[r²SCAN+rVV10] rhombohedral MgTe [R3m, #160]: mean vibrational wavenumber of the Mg sublattice = 228 1/cm, mean vibrational wavenumber of the Te sublattice = 92 1/cm
[r²SCAN+rVV10] orthorhombic ZrGeTe4 [Cmc21, #36]: mean vibrational wavenumber of the Zr sublattice = 169 1/cm, mean vibrational wavenumber of the Ge sublattice = 160 1/cm, mean vibrational wavenumber of the Te sublattice = 105 1/cm
[DFT (r2SCAN)] SrTiGeO5 [P21/c]: mean vibrational wavenumber of the Sr sublattice = 141 1/cm, mean vibrational wavenumber of the Ti sublattice = 306 1/cm, mean vibrational wavenumber of the Ge sublattice = 300 1/cm, mean vibrational wavenumber of the O sublattice = 445 1/cm
[DFT (r2SCAN)] epsilon-Cu3Sb: mean vibrational wavenumber of the Cu sublattice = 121 1/cm, mean vibrational wavenumber of the Sb sublattice = 113 1/cm